DFT results

Compound  Case  Method  Remark  Result
methylated amorphous SiO2 (a model of SiOCH), with 2.8 Si-CH3 and 1.4 OH per nm², carrying the product of O-H* + Ru(PhEt)(Et-chd) → O-Ru(PhEt)(Et-chd·H)*  reaction Ru(PhEt)(Et-chd·H)* + H2 → RuH(PhEt)(Et-chd·H)* + H* (with that H on an atom that held the fragment), 1.45 nm² cell  r²SCAN+rVV10  one patch of a glass that a learned potential made; the slab may have a lower form  dTS(H–O) of the bond formed in the reaction 1.75 Å; dTS(Ru–H) of the bond formed in the reaction 2.21 Å; H-H distance at the transition state, for a bond that the reaction breaks 0.78 Å; lower bound on ν_imag of the transition state 384 1/cm
amorphous HfO2 film surface with an areal OH density of 6.7/nm²  reaction C3H9OSi* + H* → C3H10OSi at a full inhibitor layer of (dimethylamino)trimethylsilane (bound by SiMe3(NMe2) + H* → SiC3H9* + C2H7N; 2.5 per nm²), slab cell with a surface area of 1.19 nm²  r²SCAN+rVV10  one patch of a glass that a learned potential made  dTS(H–O) of the bond formed in the reaction 1.11 Å; O–H separation at the saddle point for the bond that breaks 1.35 Å; O–Hf separation at the saddle point for the bond that breaks 2.19 Å; lower bound on ν_imag of the transition state 372 1/cm; zero-point energy change from the reactant state to the transition state -0.09 eV